At the TASK on r2SCAN+rVV10 geometries level, a shorted capacitor of polar (Pca21) Hf0.5Zr0.5O2 (001) between RuAl(110) electrodes (10 cation planes thick, ordered alloy, CsCl-type RuAl strained to fit the film, abrupt single-domain model, polarization counted from cubic fluorite) (remark: the same calculation in HSE06 missed its lab check) shows a conduction-band offset from the electrode Fermi level (P away from the interface) of 1.99 eV, an electron SBH at the interface on the head side of the polarization vector of 2.04 eV, a p-type SBH (polarization away from the interface) of 3.35 eV and a Schottky barrier for holes ΦBp (P toward the contact) of 3.30 eV.
According to HSE06 band edges on the r2SCAN+rVV10 line-up, an orthorhombic (Pca2_1) Hf₀.₅Zr₀.₅O₂(001) ferroelectric capacitor with Mo(110) electrodes at zero bias (8 cation planes thick, ordered alloy, bcc Mo strained to fit the film, abrupt single-domain model, polarization counted from cubic fluorite, with Mg in place of all the outermost cations and 1 O removed for each outermost cation at its top interface, polarized toward the top interface) (remark: this method missed its lab check; the film became distorted at an interface) has a conduction-band offset from the electrode Fermi level (P away from the interface) of 2.11 eV, an electron SBH at the interface on the head side of the polarization vector of 2.73 eV, a p-type SBH (polarization away from the interface) of 3.65 eV and a Schottky barrier for holes ΦBp (P toward the contact) of 3.04 eV.
According to LDA on r2SCAN+rVV10 geometries, a shorted capacitor of polar (Pca21) ZrO2 (001) between W(110) electrodes (8 cation planes thick, bcc W strained to fit the film, abrupt single-domain model, polarization counted from cubic fluorite, with 1/2 O removed for each outermost cation at its top interface, polarized away from the top interface) (remark: the same calculation in HSE06 missed its lab check) has a conduction-band offset from the electrode Fermi level (P away from the interface) of 1.09 eV, an electron SBH at the interface on the head side of the polarization vector of 1.56 eV, a p-type SBH (polarization away from the interface) of 2.72 eV and a Schottky barrier for holes ΦBp (P toward the contact) of 2.25 eV.
At the PBEsol with a finer k-mesh on r2SCAN+rVV10 geometries level, an orthorhombic (Pca2_1) ZrO₂(001) ferroelectric capacitor with Mo(110) electrodes at zero bias (8-cation-layer film, bcc Mo coherently strained to the film, atomically sharp interfaces, monodomain, polarization referenced to cubic fluorite, top interface: −1/2 O and +1/2 N per outermost cation, polarization toward the top interface) (remark: the same calculation in HSE06 missed its lab check) shows a conduction-band offset from the electrode Fermi level (P away from the interface) of 1.13 eV, an electron SBH at the interface on the head side of the polarization vector of 0.51 eV, a p-type SBH (polarization away from the interface) of 2.73 eV and a Schottky barrier for holes ΦBp (P toward the contact) of 3.36 eV.
According to PBEsol on r2SCAN+rVV10 geometries, the Mo(110)/wz-Al₀.₆₇Sc₀.₃₃N(0001)/Mo(110) heterostructure under short-circuit conditions (8 cation planes thick, ordered alloy with zigzag chains of the rarer cation, bcc Mo strained to fit the film, single domain, with Y in place of all the outermost cations at its top interface, polarized away from the top interface) (remark: the same calculation in HSE06 missed its lab check; carriers spilled into the film in r2SCAN+rVV10, so barriers and fields reflect a pinned band edge, not the interface) has a conduction-band offset from the electrode Fermi level (P away from the interface) of -0.45 eV, an electron SBH at the interface on the head side of the polarization vector of 1.31 eV, a p-type SBH (polarization away from the interface) of 3.36 eV and a Schottky barrier for holes ΦBp (P toward the contact) of 1.60 eV.
According to PBEsol with a finer k-mesh on r2SCAN+rVV10 geometries, the Ir(111)/Pca2_1-Hf₀.₅Zr₀.₅O₂(111)/Ir(111) junction in short circuit (6 cation planes thick, ordered alloy, fcc Ir strained to fit the film, abrupt single-domain model, polarization counted from cubic fluorite, with 1/2 O removed and 1/2 N added for each outermost cation at its top interface, polarized toward the top interface) (remark: the same calculation in HSE06 missed its lab check) has a conduction-band offset from the electrode Fermi level (P away from the interface) of 1.80 eV, an electron SBH at the interface on the head side of the polarization vector of 1.49 eV, a p-type SBH (polarization away from the interface) of 2.21 eV and a Schottky barrier for holes ΦBp (P toward the contact) of 2.52 eV.
At the LDA on r2SCAN+rVV10 geometries level, a shorted capacitor of polar (Pca21) HfO2 (001) between Ti-ended TiC(111) electrodes (8 cation planes thick, rock-salt TiC strained to fit the film, abrupt single-domain model, polarization counted from cubic fluorite) (remark: the same calculation in HSE06 missed its lab check; the film became distorted at an interface) shows a conduction-band offset from the electrode Fermi level (P away from the interface) of 0.88 eV, an electron SBH at the interface on the head side of the polarization vector of 0.44 eV, a p-type SBH (polarization away from the interface) of 3.38 eV and a Schottky barrier for holes ΦBp (P toward the contact) of 3.82 eV.
At the LDA on r2SCAN+rVV10 geometries level, a short-circuited TiN(111)/ZrO₂(001)/TiN(111) capacitor with a polar Pca2_1 film and Ti-terminated electrodes (8 cation planes thick, rock-salt TiN strained to fit the film, abrupt single-domain model, polarization counted from cubic fluorite, with 1 O removed for each outermost cation at its top interface, polarized away from the top interface) (remark: the same calculation in HSE06 missed its lab check; a band edge is near the Fermi level in r2SCAN+rVV10, so carriers may spill into the film; electrons in the film probably pin an interface's barrier) shows a conduction-band offset from the electrode Fermi level (P away from the interface) of 0.90 eV, an electron SBH at the interface on the head side of the polarization vector of 0.26 eV, a p-type SBH (polarization away from the interface) of 2.93 eV and a Schottky barrier for holes ΦBp (P toward the contact) of 3.57 eV.
At the LDA on r2SCAN+rVV10 geometries level, wurtzite Al₀.₆₇Sc₀.₃₃N(0001) grown on Pt(111) and capped with Pd(111), under short-circuit conditions (8 cation planes thick, ordered alloy with zigzag chains of the rarer cation, fcc Pt and fcc Pd strained to fit the film, abrupt single-domain model, polarized toward the top interface) (remark: the same calculation in HSE06 missed its lab check) shows a conduction-band offset from the electrode Fermi level (P away from the interface) of 1.47 eV, an electron SBH at the interface on the head side of the polarization vector of 1.47 eV, a p-type SBH (polarization away from the interface) of 1.27 eV and a Schottky barrier for holes ΦBp (P toward the contact) of 1.27 eV.
According to TASK on r2SCAN+rVV10 geometries, a shorted thin-film capacitor of wurtzite-structured Al₀.₆₇Sc₀.₃₃N(0001) with Ti-terminated TiN(111) as top and bottom electrodes (8 cation planes thick, ordered alloy with zigzag chains of the minority cation, rock-salt TiN strained to the film, abrupt single-domain model, W replacing the metal in the electrode's first plane at the top interface, P pointing toward the top interface) (remark: the same calculation in HSE06 missed its lab check; the electrode is strained by up to 5.6%; an electrode reconstructed) has a conduction-band offset from the electrode Fermi level (P away from the interface) of 0.94 eV, an electron SBH at the interface on the head side of the polarization vector of 1.82 eV, a p-type SBH (polarization away from the interface) of 3.06 eV and a Schottky barrier for holes ΦBp (P toward the contact) of 2.18 eV.
At the HSE06 band edges on the r2SCAN+rVV10 line-up level, the Al(111)/wz-AlN(0001)/Al(111) heterostructure under short-circuit conditions (12 cation layers, fcc aluminum pseudomorphic to the film, single ferroelectric domain, abrupt junctions) (remark: this method missed its lab check; an electrode reconstructed) shows a conduction-band offset from the electrode Fermi level (P away from the interface) of 2.33 eV, an electron SBH at the interface on the head side of the polarization vector of 2.44 eV, a p-type SBH (polarization away from the interface) of 3.35 eV and a Schottky barrier for holes ΦBp (P toward the contact) of 3.23 eV.
According to TASK on r2SCAN+rVV10 geometries, a short-circuited TiN(111)/Hf₀.₅Zr₀.₅O₂(001)/TiN(111) capacitor with a polar Pca2_1 film and Ti-terminated electrodes (8 cation planes, ordered alloy model, TiN in the rock-salt structure strained to fit the film, abrupt interfaces with a single polar domain, P counted from cubic fluorite, top-interface first electrode plane with its metal swapped for Al, polarized toward the top interface) (remark: the same calculation in HSE06 missed its lab check; electrons in the film probably pin an interface's barrier; the film became distorted at an interface) has a conduction-band offset from the electrode Fermi level (P away from the interface) of 1.18 eV, an electron SBH at the interface on the head side of the polarization vector of 0.38 eV, a p-type SBH (polarization away from the interface) of 4.15 eV and a Schottky barrier for holes ΦBp (P toward the contact) of 4.95 eV.